Calculated properties

r2SCAN gives an O atom (bonded to 1 Ga and 3 Zn; 3.93 Å from the defect) at interstitial H (charge -1; as H on metal; nearest metals Zn at 1.7 Å, In at 1.9 Å, Zn at 2.3 Å, Zn at 2.9 Å and Ga at 3.1 Å) in amorphous In-Ga-Zn oxide (In:Ga:Zn = 1:1:2) (remark: such values missed their lab check; a learned potential made the glass; usually not the lowest form at this charge; includes a lasting rearrangement of the glass; the sign means little, as η is near 1) a C_Q (e²qQ/h) of ¹⁷O of -2.40 MHz and an EFG asymmetry parameter η of 0.97. r2SCAN gives an O atom (of a hydroxyl; neighbours Zn at 1.96 Å (which has 4 O), In at 2.22 Å (5 O); H at 0.963 Å; 0.96 Å from the defect) at interstitial H (charge -1; as a hydroxyl; nearest metals Zn at 2.4 Å, In at 2.7 Å, Ga at 3.0 Å, Zn at 3.4 Å and Zn at 4.0 Å) in low-density amorphous InGaZnO₄ (4.75 g/cm³) (remark: such values missed their lab check; a learned potential made the glass; metals trap two of the electrons, and in HSE06 such forms are almost never as stable as charge +1; includes a lasting rearrangement of the glass) a C_Q (e²qQ/h) of ¹⁷O of -7.32 MHz and an EFG asymmetry parameter η of 0.50.